{"compound": "Rb2OsCl5F", "space_group": "I4mm", "method": "r2SCAN+rVV10", "DOS effective mass md* of the conduction band [m_0]": 16, "300 K effective density of conduction-band states NC [cm^-3]": 1.6e+21, "energy of the next same-spin conduction band above the lowest conduction band [eV]": 0.00, "effective mass of holes [m_0]": 2.4, "hole DOS mass mdh [m_0]": 3.7, "effective valence band density of states (300 K) [cm^-3]": 1.8e+20}
{"compound": "rhombohedral Na3MgIn3Cl8", "space_group": "#166", "method": "r2SCAN+rVV10", "calculated smallest direct gap [eV]": 2.95}
{"compound": "orthorhombic Ca4CuAgN2", "space_group": "#38", "method": "DFT (r2SCAN)", "CIE L*": 71, "a* coordinate in CIELAB color space": 5, "b* coordinate in CIELAB colour space": -3, "C* value in CIELAB color space": 6}
{"compound": "hexagonal Ba3YPd2O9", "space_group": "#194", "method": "DFT (r2SCAN)", "site-averaged Pd spin moment (incl. induced contributions) [μ_B]": 0.46}
{"compound": "hexagonal Sm3BeCrS7", "space_group": "#173", "method": "DFT (r2SCAN)", "total moment (4f moments not included) [μB per formula unit]": 0.00}
{"compound": "CoRhAs2", "space_group": "P21/m", "method": "DFT (r2SCAN)", "elastic stiffness C44 [GPa]": 75.6, "elastic stiffness C55 [GPa]": 92.6, "elastic stiffness C66 [GPa]": 88.5, "elastic stiffness C15 [GPa]": -1.7, "elastic stiffness C25 [GPa]": -10.5, "elastic stiffness C35 [GPa]": 8.2}
{"compound": "tetragonal K7O2BrCl2", "space_group": "#139", "method": "r2SCAN+rVV10", "EFG Vzz (O) [×10²¹ V/m²]": 0.76, "EFG asymmetry parameter η at the O site": 0.00, "magnitude of the O quadrupole coupling constant [MHz]": 0.470, "highest nuclear quadrupole resonance frequency of oxygen [MHz]": 0.141, "EFG Vzz (Br) [×10²¹ V/m²]": -1.28, "EFG asymmetry parameter η at the Br site": 0.00}
{"compound": "Ca2ZnGa3", "space_group": "Cm", "method": "DFT (r2SCAN)", "remark": "metallic, and in good metals electrons carry most of the heat", "electronic thermal conductivity from the Wiedemann–Franz law at room temperature [W m-1 K-1]": 25, "Pugh's ratio B/G": 1.32, "P-wave velocity VP [km s⁻¹]": 4.88, "shear sound velocity [km s⁻¹]": 3.00, "average acoustic velocity [km s⁻¹]": 3.31, "Debye temperature θD [K]": 358, "κph,min [W m-1 K-1]": 0.80}